Crystal  Symmetry  System  Method  Remark  Result
gas-phase reaction Hf(NMe2)3(hmds) → Hf(NMe2)3 + hmds  -  hmds: bis(trimethylsilyl)amido  r2SCAN-D4//PBE0-D3(BJ)  not checked against measurements  BDE_298 453.3 kJ mol⁻¹
Ni2Al3  P-3m1  randomly placed Ni atoms on Al sites, 6.0 per 100 lattice sites, or 10% of the Al sites  GGA-PBEsol  -  density of states at the Fermi level 0.43 states/(eV atom)
monoclinic gallium(III) oxide  -  iron substitutional on gallium, octahedral Ga site, charge +2, 3 unpaired electrons, no free-carrier scattering, 1e20 defects/cm³, averaged over directions  HSE06 (partly with r2SCAN force constants) + T-matrix and Boltzmann transport  the same calculation in r2SCAN missed its lab check on dopants that give free carriers; leaves out scattering by the defect's spin or reorientation; the change in the bonds probably reaches beyond the atoms calculated  lattice thermal conductivity at 300 K with defect scattering from the mass difference only 16.2 W m⁻¹ K⁻¹
H-passivated In0.25Ga0.75N(0001), except at the reaction site  -  reaction CH3* + H* → CH4(g) (recombinative desorption) at two neighbouring top atoms (Ga-CH3 and Ga-H), H on three top atoms in four, 1.11 nm² cell  r2SCAN+rVV10  not checked against measurements; one random arrangement of the alloy  reaction energy including product desorption 2.07 eV; pre-desorption reaction energy (to adsorbed products) 1.81 eV; E_des (product) 0.26 eV
CCCCC* on Al/Ni-terminated NiAl(110)  -  -  rev-vdW-DF2  this method missed its lab check  energy of formation from CH4(g) and H2(g) 9.68 eV
LaRhSi3  I4mm  r2SCAN structure  r2SCAN + SOC  -  a-axis ρ₀λ figure of merit in the constant-mean-free-path approximation 16.7 ×10⁻¹⁶ Ω m²; ρ₀λ product along c (constant mean free path approximation) 18.4 ×10⁻¹⁶ Ω m²; ρ×λ figure of merit (constant mean free path, from the isotropic average of the conductivity tensor) 17.2 ×10⁻¹⁶ Ω m²
(413) twin boundary of C11b-MoSi2  -  -  r2SCAN meta-GGA  not checked against measurements  ideal work of separation 3.00 J/m2
amorphous SiO2 with 4.1 OH per nm²  -  bis(ethylcyclopentadienyl)ruthenium adsorbed on a full inhibitor layer of bis(dimethylamino)dimethylsilane (bound by SiMe2(NMe2)2 + H* → SiC4H12N* + C2H7N; 2.1 per nm²), less one molecule per cell,, 1.45 nm² cell  r2SCAN+rVV10  not checked against measurements; one patch of a glass that a learned potential made; the reference layer relaxed to a lower form; the slab has a lower form  ΔE_ads for the molecularly adsorbed state (negative = stable) -0.98 eV